First-principles data

Calculations on oxygen vacancy in low-density amorphous InGaZnO4 (4.75 g/cm³) (EF = E_CBM, μ = ½E(O2)) with r2SCAN meta-GGA (remark: a learned potential made the glass; not checked against measurements) yield an inter-sample standard deviation of the defect formation energy at its most stable site, charge +2 of 0.15 eV and an inter-sample standard deviation of the defect formation energy at its most stable site, charge 0 of 0.10 eV. Calculations on P on Si's site in alpha-quartz SiO2 (space group P3221) (in its lowest form at each charge) with r2SCAN meta-GGA (remark: not checked against measurements) yield a lowest principal value of the elastic dipole tensor for q = -1, EF = E_VBM (positive = expansive) of -3.1 eV, an intermediate principal double-force moment of the defect (elastic dipole, positive = expansive), charge -1, Fermi level at the top of the valence band of 2.2 eV and a largest elastic dipole eigenvalue at charge -1, Fermi energy at the valence-band maximum (positive if the lattice expands) of 5.3 eV.